H interstitial in amorphous InGaZnO4 (cooling rate 270 K/ps), structure 6, 168 atoms per cell by DFT-r2SCAN (remark: a learned potential made the glass; the activation energy is too high, to judge by measurements) -> long-range migration enthalpy E_m from the ground-state site, q = +1 1.34 eV